Computed values

Ga vacancy with added 2 H near the interface of Al<sub>2</sub>O<sub>3</sub> on GaN(0001), 0.8 Å inside GaN from interface 1, Al<sub>2</sub>O<sub>3</sub>/GaN on the (0001) Ga face
functional: r2SCAN
remark: one site in one model; a broken-symmetry spin state; not checked against measurements
total binding energy with respect to 2 isolated H atoms (positive = stable), with the charge state held at 0: 9.52 eV

Si vacancy with added 2 H near the interface of nitrided SiO2 on 4H-SiC(11-20), 4H-SiC side, 2.2 Å from interface no. 1
functional: r2SCAN
remark: one site in one model; not checked against measurements
total binding energy with respect to 2 isolated H atoms (positive = stable), with the charge state held at -2: 8.44 eV

V_O + 2 H near the a-HfO<sub>2</sub>/a-SiO<sub>2</sub> interface, z = 5.5 Å into amorphous SiO<sub>2</sub>, with z = 0 at interface 1
functional: HISS
remark: one site in one model; not checked against measurements
total binding energy with respect to 2 isolated H atoms (positive = stable), with the charge state held at +1: 4.12 eV
total binding energy with respect to 2 isolated H atoms (positive = stable), with the charge state held at 0: 4.42 eV
binding energy of 2 H relative to free atoms (positive = bound), with the Fermi level at the conduction band minimum of amorphous HfO<sub>2</sub>: 4.42 eV